compound	case	method	remark	result
amorphous SiO₂ with a surface OH density of 4.1 nm⁻²	band of the O-H stretch of hydrogen-bonded OH bonded to Si (the highest in wavenumber of 3 such; one mode per cell) at the reacting site after the step O-H* + SiMe3(NMe2) → O-SiMe2(NMe2)* + CH4, 1.5 nm² surface cell	PBEsol	one small patch, and a learned potential made the glass; the product may have lower forms	average length of the stretching bonds 1.012 Å
Br-modified (100) Si (2×1 reconstruction, starting termination of one H per dimer atom, 6.8 Br-for-H substitutions per nm²)	recoil ejection of Br from the surface, outermost Br atom with 1 Br-Si bond to the surface, 4.862 eV recoil along the outward surface normal, 1.18 nm² cell, 0 K, single trajectory	r2SCAN molecular dynamics	-	PE gain (t = 16.17 fs) 0.81 eV; PE gain (t = 34.9 fs) 1.82 eV; PE gain (t = 53.61 fs) 2.70 eV; PE gain (t = 81.43 fs) 3.60 eV; PE gain (t = 121.18 fs) 3.83 eV